Sc6PtAuIn4 (I4/mmm) by HSE06 hybrid DFT → DOS within ~0.4 eV of E_F 0.470 states/eV per atom
Ta3Nb5AlGaGe2 (P1) by HSE12s → DOS within ~0.4 eV of E_F 0.516 states/eV per atom, ΔH_mix relative to Ta8AlGaGe2 (P422) and Nb8AlGaGe2 (P422) -3.23 meV atom⁻¹
BaCu (P63/mmc) by r²SCAN+SOC → DOS within ~0.4 eV of E_F 0.760 states/eV per atom
Ga3AlNSbAs2 (Pm) by HISS → DOS within ~0.4 eV of E_F 0.040 states/eV per atom, ΔH_mix relative to Ga3AlNAs3 (Pm) and Ga3AlNSb3 (Pm) 27.03 meV atom⁻¹
Ru4AlSn3 (Im-3m) by rMS-RPBEl → DOS within ~0.4 eV of E_F 0.247 states/eV per atom
NiSi2 (Pnnm) by DFT (PBEsol) → DOS within ~0.4 eV of E_F 0.318 states/eV per atom
ordered ZrS0.5Se1.25Te0.25 (P3m1) by rVV10 → DOS within ~0.4 eV of E_F 0.238 states/eV per atom, modulus of rigidity (Hill average) 21.55 GPa, Young's modulus (Voigt–Reuss–Hill average) 53.69 GPa, elastic stiffness coefficient c11 103.0 GPa, elastic stiffness coefficient c12 23.55 GPa, elastic stiffness coefficient c13 12.16 GPa
TaNb2Mo2Rh (I4mm) by HSE06 hybrid DFT → DOS within ~0.4 eV of E_F 0.470 states/eV per atom, modulus of rigidity (Hill average) 69.56 GPa, Young's modulus (Voigt–Reuss–Hill average) 190.2 GPa, highest zone-center phonon frequency of the computed cell 279.6 cm⁻¹, ν_H 0.367, longitudinal sound velocity v_l (polycrystalline) 5.435 km s⁻¹